Calculated properties

Ge3LaOs (I4mm, no. 107), (100) surface, film 17.7 angstroms in thickness
functional: HSE06
calculated band gap: 0.00 eV

Pb5S5SeSn (Pm, no. 6)
functional: HSE06
calculated band gap: 0.79 eV

Pt3S2Se4, ultrathin sheet
functional: HSE06
calculated band gap: 2.05 eV

AlO4V (Cmcm, no. 63)
functional: LDA+U
calculated band gap: 3.23 eV